| Compound | Case | Theory | Remark | A_iso(¹⁷⁷Hf) [MHz] | Axial part (A∥ − A_iso)/2 of the ¹⁷⁷Hf hyperfine tensor [MHz] |
|---|---|---|---|---|---|
| baddeleyite-type HfO2 | Si_Hf–Nb_Hf pair, charge 0, spin 1/2, about C1 symmetry, nucleus: Hf with 7 O at 2.05 to 2.25 Å, 3.42 Å from the atom with the most spin | r2SCAN on HSE06 geometries | hardly checked against measurements for such a metal; the isotropic part lacks core polarization | 13.0 | -0.23 |